Relaxed structures from a DFT study of P on Ga's site at the As core of the 30° Shockley partial in GaAs (F-43m)

They can include metastable forms and reference structures, such as a clean host or a free molecule. Learned potentials proposed many of the starting structures, and made any amorphous part.

The defect in the dipole's cell (As288Ga287P, charge +2), relaxed in r2SCAN:
576
Lattice="21.4436 -19.6645 0.9696 20.3312 19.6645 -0.8532 0 0 16.0337" pbc="T T T"
As 12.496 9.407 -0.359
Ga 28.73 10.226 -0.288
As 17.178 6.107 -0.179
As 24.158 6.126 -0.152
Ga 26.466 6.939 -0.206
As 19.484 9.383 -0.162
As 26.432 9.392 -0.21
Ga 14.831 10.218 -0.231
Ga 21.806 10.202 -0.157
As 14.858 12.675 -0.205
Ga 24.117 13.475 -0.151
As 21.924 2.857 -0.07
Ga 17.325 3.658 -0.104
Ga 24.235 3.676 -0.097
Ga 19.517 6.928 -0.149
As 21.806 12.658 -0.123
Ga 17.19 13.488 -0.132
As 24.143 15.932 -0.077
Ga 22.055 0.409 0.045
As 17.255 15.943 -0.046
Ga 19.585 16.778 -0.02
As 12.996 -0.423 0.132
P 15.173 0.407 0.058
Ga 26.865 -2.856 0.237
Ga 13.022 -2.966 0.29
As 29.293 -6.932 0.401
As 31.644 -3.586 0.394
Ga 10.74 -6.308 0.467
Ga 31.623 -6.066 0.495
As 10.769 -3.884 0.472
As 8.4 -6.999 0.594
Ga 6.105 -2.903 0.718
As 6.176 -0.427 0.849
Ga 34.002 -2.808 0.861
Ga 3.924 0.447 0.962
As 41.229 -0.423 1.098
Ga 38.937 0.411 1.16
As 4.222 2.89 1.203
As 34.164 -0.367 1.279
Ga 6.574 3.699 1.267
As 6.632 6.153 1.367
Ga 34.491 3.742 1.505
As 34.527 6.185 1.535
Ga 8.97 6.943 1.558
Ga 11.326 10.257 1.618
As 11.409 2.827 1.682
As 32.191 2.992 1.674
As 13.702 6.11 1.706
Ga 29.912 6.991 1.67
As 29.892 9.433 1.693
As 9.619 -0.622 1.759
Ga 13.718 3.655 1.849
Ga 27.687 3.678 1.85
As 27.625 6.134 1.79
Ga 16.024 6.947 1.814
As 16.003 9.399 1.784
As 22.966 9.393 1.843
Ga 18.33 10.213 1.839
Ga 25.277 10.204 1.803
As 25.268 12.656 1.834
As 18.457 2.876 1.934
As 25.387 2.857 1.912
Ga 20.78 3.687 1.927
As 20.686 6.131 1.865
Ga 23.004 6.943 1.853
As 18.343 12.668 1.874
Ga 20.663 13.487 1.892
As 30.042 -0.41 1.954
Ga 18.607 0.444 2.032
Ga 25.527 0.405 2.01
As 20.714 15.943 1.975
Ga 23.029 16.776 1.956
As 16.245 -0.383 2.063
As 23.221 -0.419 2.051
Ga 11.765 0.444 2.126
As 18.732 -16.79 2.208
Ga 21.041 -15.956 2.175
As 21.049 -3.687 2.195
Ga 16.393 -2.917 2.188
Ga 23.365 -2.87 2.193
As 21.104 -13.5 2.252
Ga 16.498 -12.676 2.312
Ga 23.422 -12.681 2.261
As 16.502 -10.223 2.336
As 23.447 -10.225 2.29
Ga 18.81 -9.413 2.293
Ga 25.77 -9.41 2.332
As 18.792 -6.956 2.279
As 25.766 -6.954 2.307
Ga 21.105 -6.144 2.258
As 14.109 -3.719 2.324
As 28.052 -3.677 2.285
Ga 30.375 -2.821 2.321
Ga 14.154 -6.187 2.356
Ga 28.092 -6.132 2.378
Ga 9.564 -3.013 2.411
Ga 32.171 0.651 2.376
As 30.446 -10.25 2.483
Ga 11.876 -9.452 2.465
As 11.859 -7.003 2.496
As 32.795 -6.934 2.535
Ga 7.238 -6.2 2.614
As 7.259 -3.752 2.668
Ga 7.499 0.426 2.749
Ga 35.137 -6.149 2.757
As 35.193 -3.693 2.842
Ga 37.549 -2.89 2.937
As 2.846 -0.423 2.968
Ga 0.556 0.422 3.031
As 37.793 -0.437 3.146
Ga 35.509 0.364 3.244
As 7.792 2.836 3.258
As 35.618 2.853 3.46
Ga 10.151 3.605 3.618
As 10.16 6.082 3.592
Ga 33.38 6.983 3.56
As 12.499 9.397 3.643
Ga 31.087 3.844 3.689
As 31.051 6.259 3.679
Ga 12.493 6.922 3.695
Ga 28.738 10.219 3.718
As 28.843 2.859 3.842
As 17.197 6.137 3.833
Ga 26.47 6.947 3.799
As 19.495 9.399 3.846
As 26.433 9.398 3.797
Ga 14.829 10.222 3.777
As 14.849 12.682 3.805
As 14.934 2.879 3.87
As 21.924 2.858 3.941
Ga 17.267 3.693 3.915
Ga 24.232 3.674 3.911
As 24.162 6.126 3.855
Ga 19.524 6.949 3.864
Ga 21.814 10.214 3.852
As 21.82 12.669 3.884
Ga 17.182 13.489 3.881
Ga 24.134 13.488 3.856
As 24.184 15.948 3.928
Ga 22.05 0.409 4.032
Ga 28.915 0.379 3.98
As 17.237 15.943 3.973
Ga 19.565 16.776 3.993
As 19.735 -0.415 4.052
As 26.626 -0.421 4.059
Ga 15.001 0.452 4.111
As 22.185 -16.78 4.173
Ga 17.579 -15.967 4.23
Ga 24.51 -15.948 4.184
As 17.571 -3.667 4.213
As 24.53 -3.689 4.222
Ga 19.882 -2.868 4.181
As 12.717 -0.439 4.218
As 17.639 -13.507 4.299
As 24.581 -13.493 4.268
Ga 19.947 -12.684 4.265
Ga 26.908 -12.677 4.331
As 19.963 -10.225 4.295
Ga 22.279 -9.41 4.291
As 15.326 -6.968 4.346
As 22.264 -6.954 4.273
Ga 17.623 -6.139 4.273
Ga 24.586 -6.143 4.296
Ga 12.929 -2.894 4.317
Ga 26.851 -2.865 4.254
As 13.049 -10.244 4.437
As 26.947 -10.217 4.351
Ga 15.349 -9.422 4.352
As 29.297 -6.928 4.408
As 31.661 -3.583 4.399
Ga 29.28 -9.399 4.459
Ga 10.668 -6.153 4.49
Ga 31.629 -6.065 4.5
As 10.633 -3.668 4.504
As 8.383 -6.995 4.603
Ga 6.17 -2.899 4.721
As 6.422 -0.435 4.814
Ga 34.043 -2.845 4.854
Ga 4.089 0.42 4.935
Ga 32.257 0.647 4.86
As 41.16 -0.424 5.124
Ga 38.87 0.414 5.2
As 4.246 2.876 5.201
As 34.381 -0.433 5.275
Ga 6.586 3.687 5.261
As 6.643 6.146 5.363
Ga 34.513 3.748 5.484
As 34.535 6.19 5.543
As 32.23 2.972 5.637
Ga 8.978 6.943 5.557
Ga 11.328 10.255 5.62
As 11.377 2.795 5.714
As 13.678 6.124 5.738
Ga 29.905 7 5.709
As 29.889 9.438 5.713
Ga 13.705 3.67 5.835
Ga 27.675 3.681 5.828
As 27.618 6.137 5.798
Ga 16.011 6.948 5.82
As 16.001 9.401 5.792
Ga 18.33 10.214 5.847
Ga 25.273 10.197 5.813
As 25.258 12.647 5.849
As 30.242 -0.352 5.949
As 18.445 2.867 5.926
As 25.377 2.856 5.922
Ga 20.76 3.682 5.932
As 20.688 6.13 5.872
Ga 23.003 6.94 5.859
As 22.963 9.389 5.851
As 18.346 12.667 5.879
Ga 20.666 13.489 5.896
Ga 23.034 16.783 5.95
As 16.301 -0.418 6.043
Ga 18.591 0.422 6.043
Ga 25.475 0.403 6.044
As 20.72 15.944 5.973
As 23.175 -0.42 6.069
As 18.717 -16.787 6.221
Ga 21.03 -15.953 6.187
As 21.033 -3.681 6.205
Ga 16.4 -2.872 6.213
Ga 23.348 -2.869 6.203
As 21.099 -13.496 6.263
Ga 16.503 -12.671 6.318
Ga 23.416 -12.672 6.271
As 16.502 -10.219 6.349
As 23.447 -10.216 6.299
Ga 18.806 -9.4 6.301
Ga 25.772 -9.401 6.343
As 18.78 -6.94 6.286
As 25.772 -6.943 6.315
Ga 14.155 -6.172 6.349
Ga 21.095 -6.137 6.269
As 14.116 -3.714 6.291
As 28.074 -3.656 6.29
Ga 30.403 -2.785 6.319
Ga 11.6 0.401 6.291
Ga 11.875 -9.453 6.441
As 11.862 -7.009 6.437
Ga 28.102 -6.117 6.384
As 30.449 -10.251 6.488
As 32.793 -6.935 6.543
Ga 7.226 -6.216 6.633
Ga 9.515 -3.01 6.627
As 7.222 -3.774 6.714
Ga 35.133 -6.146 6.776
As 35.178 -3.689 6.878
As 2.874 -0.415 6.912
Ga 7.341 0.443 6.946
Ga 37.53 -2.878 6.958
Ga 0.582 0.423 6.99
As 37.712 -0.419 7.201
As 9.503 -0.615 7.256
Ga 35.415 0.441 7.334
As 7.749 2.861 7.286
As 35.602 2.9 7.48
Ga 10.127 3.621 7.622
As 10.149 6.095 7.603
Ga 33.372 6.987 7.566
Ga 31.088 3.723 7.674
As 31.07 6.177 7.677
Ga 12.479 6.95 7.707
As 12.495 9.415 7.656
Ga 28.723 10.219 7.729
As 28.814 2.882 7.84
As 17.2 6.143 7.836
Ga 26.462 6.935 7.811
As 26.427 9.386 7.807
Ga 14.832 10.223 7.785
As 14.859 12.679 7.812
Ga 28.995 0.438 7.912
As 14.95 2.862 7.853
As 21.916 2.855 7.948
Ga 17.262 3.699 7.902
Ga 24.224 3.674 7.92
As 24.154 6.124 7.866
Ga 19.524 6.951 7.868
As 19.493 9.4 7.855
Ga 21.811 10.211 7.86
As 21.808 12.664 7.895
Ga 17.191 13.491 7.885
Ga 24.116 13.478 7.866
As 24.137 15.933 7.941
As 26.687 -0.409 8.033
As 17.256 15.945 7.971
Ga 19.586 16.779 7.997
As 19.715 -0.411 8.083
Ga 15.198 0.428 8.068
Ga 22.022 0.405 8.063
As 22.191 -16.782 8.171
Ga 17.58 -15.961 8.247
Ga 24.515 -15.95 8.18
As 17.556 -3.677 8.231
As 24.534 -3.679 8.226
Ga 19.862 -2.863 8.196
As 12.963 -0.458 8.156
As 17.638 -13.501 8.31
As 24.584 -13.495 8.267
Ga 19.945 -12.676 8.275
Ga 26.915 -12.686 8.331
As 19.963 -10.214 8.303
Ga 22.28 -9.404 8.3
As 22.265 -6.947 8.28
Ga 17.612 -6.137 8.292
Ga 24.588 -6.134 8.302
Ga 12.975 -2.921 8.305
Ga 26.858 -2.855 8.253
As 13.027 -10.226 8.446
As 26.949 -10.224 8.356
Ga 15.335 -9.419 8.361
As 15.31 -6.962 8.353
As 29.294 -6.932 8.417
As 31.646 -3.588 8.411
Ga 29.28 -9.402 8.465
Ga 10.725 -6.313 8.485
Ga 31.625 -6.069 8.51
As 10.752 -3.901 8.491
As 8.39 -7.01 8.611
Ga 6.096 -2.9 8.735
Ga 34.003 -2.809 8.877
As 6.136 -0.424 8.874
Ga 3.898 0.447 8.982
As 41.23 -0.422 9.116
Ga 38.938 0.41 9.177
As 4.213 2.889 9.219
As 34.166 -0.367 9.295
Ga 6.566 3.698 9.277
As 6.63 6.153 9.383
Ga 34.492 3.743 9.522
As 34.527 6.186 9.552
Ga 8.969 6.945 9.566
Ga 11.327 10.256 9.636
As 11.417 2.82 9.687
As 32.192 2.992 9.691
As 13.689 6.144 9.735
Ga 29.91 6.99 9.688
As 29.89 9.431 9.709
As 9.573 -0.622 9.779
Ga 13.723 3.697 9.793
As 27.623 6.132 9.807
Ga 16.019 6.959 9.82
As 16.004 9.409 9.803
Ga 25.274 10.201 9.82
As 18.437 2.865 9.926
As 25.383 2.856 9.927
Ga 20.754 3.681 9.937
Ga 27.684 3.676 9.866
As 20.685 6.129 9.879
Ga 23 6.941 9.87
As 22.964 9.391 9.859
Ga 18.332 10.22 9.856
As 18.344 12.673 9.892
As 25.264 12.653 9.851
Ga 20.664 13.49 9.91
As 30.041 -0.411 9.968
Ga 25.512 0.404 10.029
As 20.714 15.945 9.994
Ga 23.028 16.777 9.975
As 16.275 -0.412 10.148
As 23.201 -0.417 10.071
Ga 11.744 0.41 10.071
Ga 18.572 0.422 10.086
As 18.731 -16.79 10.225
Ga 21.04 -15.955 10.191
As 21.035 -3.679 10.21
Ga 16.397 -2.867 10.234
Ga 23.353 -2.867 10.211
As 21.104 -13.499 10.266
Ga 16.498 -12.674 10.329
Ga 23.422 -12.68 10.277
As 23.446 -10.223 10.305
Ga 18.804 -9.399 10.312
Ga 25.77 -9.409 10.347
As 25.764 -6.953 10.321
As 18.78 -6.937 10.298
Ga 21.096 -6.135 10.277
As 14.112 -3.71 10.318
As 28.05 -3.677 10.299
Ga 30.374 -2.823 10.336
As 16.501 -10.221 10.352
Ga 14.15 -6.169 10.367
Ga 28.091 -6.131 10.393
Ga 9.548 -3.013 10.417
Ga 32.171 0.651 10.39
As 30.446 -10.249 10.499
Ga 11.875 -9.451 10.482
As 11.859 -7.005 10.508
As 32.796 -6.935 10.554
Ga 7.232 -6.204 10.629
As 7.248 -3.757 10.684
Ga 35.138 -6.149 10.775
Ga 7.486 0.418 10.759
As 35.194 -3.693 10.86
Ga 37.55 -2.89 10.955
As 2.84 -0.422 10.995
Ga 0.552 0.422 11.055
As 37.795 -0.437 11.164
Ga 35.51 0.363 11.261
As 7.779 2.833 11.269
As 35.618 2.853 11.476
Ga 10.134 3.613 11.587
As 10.155 6.086 11.606
Ga 33.38 6.982 11.576
Ga 31.087 3.843 11.705
As 31.051 6.259 11.695
Ga 12.486 6.929 11.714
As 12.497 9.402 11.672
Ga 28.737 10.218 11.734
As 14.93 2.876 11.842
As 17.195 6.136 11.842
Ga 26.469 6.946 11.817
As 26.433 9.398 11.814
Ga 14.829 10.222 11.796
As 14.849 12.682 11.825
As 21.921 2.856 11.949
As 28.843 2.859 11.858
Ga 17.264 3.692 11.901
Ga 24.229 3.673 11.925
As 24.161 6.125 11.872
Ga 19.523 6.948 11.874
As 19.494 9.398 11.862
Ga 21.814 10.214 11.868
As 21.821 12.669 11.902
Ga 17.182 13.489 11.9
Ga 24.134 13.488 11.873
As 24.187 15.948 11.947
Ga 28.915 0.379 11.994
As 17.238 15.944 11.992
Ga 19.565 16.776 12.012
As 19.732 -0.416 12.095
As 26.626 -0.422 12.071
Ga 14.998 0.45 12.081
Ga 22.048 0.409 12.071
As 22.183 -16.78 12.189
Ga 17.579 -15.967 12.247
Ga 24.507 -15.947 12.2
As 17.566 -3.659 12.247
As 24.53 -3.69 12.235
Ga 19.881 -2.867 12.209
As 12.715 -0.446 12.193
As 17.639 -13.507 12.315
As 24.58 -13.493 12.285
Ga 19.947 -12.684 12.28
Ga 26.907 -12.676 12.346
As 19.963 -10.225 12.307
Ga 22.279 -9.41 12.306
As 22.264 -6.954 12.286
Ga 17.62 -6.133 12.309
Ga 24.586 -6.143 12.311
Ga 12.929 -2.9 12.301
Ga 26.851 -2.865 12.269
As 26.946 -10.217 12.366
Ga 15.348 -9.422 12.368
As 15.325 -6.967 12.355
As 29.297 -6.928 12.424
As 31.661 -3.584 12.415
As 13.049 -10.244 12.453
Ga 29.279 -9.399 12.475
Ga 10.668 -6.156 12.498
Ga 31.629 -6.064 12.517
As 10.634 -3.671 12.507
As 8.382 -6.996 12.618
Ga 6.173 -2.9 12.738
As 6.43 -0.436 12.836
Ga 34.043 -2.846 12.87
Ga 32.257 0.646 12.875
Ga 4.096 0.419 12.958
As 41.16 -0.424 13.148
Ga 38.869 0.414 13.221
As 4.246 2.877 13.218
As 34.381 -0.433 13.291
Ga 6.585 3.69 13.271
As 6.64 6.147 13.38
Ga 34.512 3.747 13.5
As 34.535 6.189 13.56
Ga 8.973 6.944 13.57
Ga 11.326 10.259 13.642
As 11.351 2.812 13.711
As 32.229 2.971 13.653
Ga 29.906 7 13.726
As 29.889 9.439 13.73
Ga 13.677 3.642 13.772
Ga 27.677 3.682 13.844
As 13.684 6.104 13.768
As 27.619 6.137 13.815
Ga 16.015 6.937 13.829
As 15.999 9.391 13.811
Ga 25.276 10.199 13.83
As 18.453 2.872 13.923
As 25.379 2.856 13.936
Ga 20.778 3.684 13.944
As 20.687 6.128 13.885
Ga 23.004 6.94 13.876
As 22.964 9.39 13.867
Ga 18.329 10.208 13.863
As 25.263 12.65 13.866
As 18.346 12.663 13.897
Ga 20.666 13.486 13.914
As 30.242 -0.353 13.963
As 20.722 15.943 13.992
Ga 23.037 16.781 13.968
As 16.257 -0.397 14.138
As 23.195 -0.423 14.089
Ga 18.62 0.444 14.098
Ga 25.489 0.404 14.062
As 18.717 -16.787 14.238
Ga 21.031 -15.954 14.204
As 21.045 -3.689 14.22
Ga 23.359 -2.873 14.221
Ga 11.622 0.43 14.228
As 21.099 -13.498 14.278
Ga 16.503 -12.673 14.335
Ga 23.416 -12.674 14.287
As 23.448 -10.218 14.314
Ga 18.81 -9.411 14.318
As 18.788 -6.954 14.303
As 25.774 -6.945 14.33
Ga 21.102 -6.145 14.287
As 14.108 -3.726 14.288
As 28.075 -3.657 14.305
Ga 16.393 -2.916 14.268
Ga 30.403 -2.785 14.335
As 16.503 -10.221 14.364
Ga 25.773 -9.402 14.359
As 11.861 -7.011 14.45
Ga 14.157 -6.192 14.362
Ga 28.103 -6.118 14.401
As 30.447 -10.25 14.506
Ga 11.876 -9.457 14.457
As 32.791 -6.932 14.563
Ga 7.233 -6.213 14.648
Ga 9.534 -3.013 14.629
As 7.236 -3.768 14.731
Ga 35.132 -6.146 14.795
As 35.177 -3.689 14.896
As 2.883 -0.416 14.933
Ga 37.529 -2.878 14.975
Ga 0.588 0.422 15.011
Ga 7.382 0.446 14.953
As 37.709 -0.419 15.219
As 9.57 -0.615 15.271
As 7.753 2.865 15.3
Ga 35.413 0.442 15.351
As 35.601 2.899 15.497
Ga 10.122 3.631 15.638
As 10.147 6.099 15.621
Ga 33.373 6.985 15.583
Ga 31.089 3.723 15.691
As 31.071 6.177 15.693
Ga 12.479 6.939 15.727
Ga 29.003 0.439 15.929
As 14.964 2.785 15.888
As 28.816 2.883 15.856
As 26.699 -0.409 16.05
As 19.747 -0.423 16.098
As 22.194 -16.781 16.189
Ga 24.518 -15.951 16.198
As 17.581 -3.704 16.249
As 24.543 -3.684 16.243
Ga 19.888 -2.879 16.214
Ga 17.579 -15.962 16.264
As 17.638 -13.503 16.327
As 24.584 -13.496 16.285
Ga 19.947 -12.683 16.292
Ga 26.913 -12.686 16.349
As 19.967 -10.224 16.318
Ga 22.283 -9.41 16.317
As 22.272 -6.953 16.296
Ga 17.622 -6.171 16.31
Ga 24.594 -6.139 16.319
As 26.948 -10.225 16.373
Ga 15.336 -9.427 16.378
As 15.311 -6.968 16.37
As 13.027 -10.227 16.463
Ga 29.278 -9.403 16.483
